Q: What does r2SCAN molecular dynamics give for the recoil ejection of Si from the surface of SiO2 (α-cristobalite) (101) with 4.9 surface Si–H per nm² (kick along the outward normal to the Si atom, which has 4 Si-O bonds to the surface and lies 2.36 Å below the highest atom, 1.63 nm² cell at 0 K, one trajectory after a recoil of 30.41 eV, the departing fragment being the kicked atoms with any ligands that hung on them, less any that have broken away)?
A: The out-of-plane kinetic energy of the departing fragment at 3.82 fs is 25.85 eV, the out-of-plane kinetic energy of the departing fragment at 8.07 fs is 20.43 eV, the out-of-plane kinetic energy of the departing fragment at 11.82 fs is 18.31 eV, the out-of-plane kinetic energy of the departing fragment at 16.7 fs is 14.16 eV, the out-of-plane kinetic energy of the departing fragment at 22.28 fs is 10.71 eV and the out-of-plane kinetic energy of the departing fragment at 28.88 fs is 7.34 eV.